Computed values

Calculations on tetragonal NiPtIn4 in P4/mmm with r²SCAN yield a shortest Ni–In distance of 2.68 Å and a shortest Pt–In distance of 2.77 Å.

Calculations on tetragonal Y2Pd2Pt4B in I4/mmm with r²SCAN yield an electronic DOS at the Fermi energy of 0.45 per eV per atom.

Calculations on orthorhombic Nb3Co4B7 in Cmcm with r²SCAN yield a ħω_p (intraband, unscreened) of 2.27 eV, a minimum unscreened plasma energy over polarizations of 2.02 eV, a ħω of the lowest plasmon of 23.39 eV, a solar absorptance αs (opaque) of 43 %, a daylight transmittance of a 10 nm film of 21 % and a width of the hyperbolic region of 0.00 eV.

With r²SCAN, we obtain for tetragonal CaThV2O8 in I-4m2 an average Bader volume of Ca of 11.6 Å^3, an average Bader volume of Th of 17.0 Å^3, an average Bader volume of V of 7.5 Å^3 and an average Bader volume of O of 15.8 Å^3.